First-principles data

Compound; Case; Theory; Remark; Reaction barrier referenced to the separately adsorbed reactants [eV]
elementary step MoO2Cl2(ads) + Si(ads) → MoO2Cl(ads) + SiCl(ads) on Si-terminated Mo3Si(110) at a precoverage of 8.9 Si nm⁻²; in-plane cell area 1.35 nm²; r2SCAN+rVV10//rev-vdW-DF2; "the same calculation in rev-vdW-DF2 missed its lab check on clean surfaces' barriers; an adsorbed state may be short-lived; the surface itself rearranges; the layer rearranges into a higher form than its reference, and a lower one may exist; a lower path, on which other bonds change too, may exist; further bonds break past the saddle"; 0.87
surface reaction Ir(CH2CHCH2)3(ads) + O(ads) → Ir(CH2CHCH2)2(CH2CHCH)(ads) + OH(ads) on Ir(111) bearing 7.4 preadsorbed O per nm²; in-plane cell area 1.61 nm²; RPBE//rev-vdW-DF2; the barrier may be far too high, as the path may not begin at the reactant's lowest pose; 1.70
the reaction Ru(acac)2(CO)2* + O* → Ru(acac)(CO)2* + CH3C(O)2CHC(CH3)O* on Ru(10-15) precovered with 5.9 O per nm²; 1.69 nm² cell, acac: acetylacetonate; rev-vdW-DF2; "this method missed its lab check on clean surfaces' barriers; the layer rearranges into a higher form than its reference, and a lower one may exist; the barrier may be too high, as the path starts above the reactants' lowest state; the saddle has no imaginary mode on a rigid slab; the search may have missed a lower arrangement of the layer; DFT didn't follow the whole path"; 2.26
surface reaction MoCl5(ads) + Al(ads) → MoCl4(ads) + AlCl(ads) on Mo(321) bearing 5.4 preadsorbed Al per nm²; in-plane cell area 1.11 nm²; r2SCAN+rVV10//rev-vdW-DF2; "the same calculation in rev-vdW-DF2 missed its lab check on clean surfaces' barriers; it may split as it lands"; 0.21
Hf(CH3)2* + H* → Hf(CH3)* + CH4* on the Si-terminated HfSi(210) surface (b < c < a); -; optB88-vdW//rev-vdW-DF2; "the same calculation in rev-vdW-DF2 missed its lab check; the saddle is only one stage's, and another may be higher; a lower minimum lies just before the saddle; DFT didn't follow the whole path"; 1.01
the reaction Rh(MeCp)(chd)* + O* → Rh(MeCp)* + cyclo[CH(O)CH2CH2CHCHCH]* on Rh(111); chd: 1,3-cyclohexadiene; RPBE//rev-vdW-DF2; "only an estimate, as no saddle converged; further bonds break past the saddle"; 2.86
Al(CH3CH(CH2)CH3)2(ads) + ZrBr4(ads) → Al(CH3CH(CH2)CH3)2Br(ads) + ZrBr3(ads) on Al-terminated D0₂₃-ZrAl3(110); -; r2SCAN+rVV10//rev-vdW-DF2; "the same calculation in rev-vdW-DF2 missed its lab check; further bonds break past the saddle"; 0.83